First-principles data

platinum monoboride (20-21) in #194 by r2SCAN+rVV10 → surface energy 0.9 J/m²
Ni3CdN in Pm-3m, (111) surface, no spin by PBE → surface energy 1.4 J/m²
Ge2LaRu2 (001) in #139, another termination by r²SCAN → surface energy 1.3 J/m²
N2PtTh2 (01-12) in #164 by r²SCAN → surface energy 1.0 J/m²
Cu2La4S3 (10-13) in #164 by PBE → surface energy 1.0 J/m²
InBr in Cmcm, (201) surface by r2SCAN+rVV10 → surface energy 0.2 J/m²
IrPtSi3 (110) in #62 by r²SCAN → surface energy 1.5 J/m²
L12 Co3Ta (100), non-spin-polarized by PBE → surface energy 3.1 J/m²
NiCuH in P4/mmm, (110) surface, no spin by r2SCAN+rVV10 → surface energy 2.0 J/m²
LaPt3B in P4mm, (110) surface by r2SCAN+rVV10 → surface energy 1.8 J/m²
Pd3Tl (111) in #221 by r2SCAN+rVV10 → surface energy 1.3 J/m²
Ag2CaLu (111) in #225 by r²SCAN → surface energy 0.9 J/m²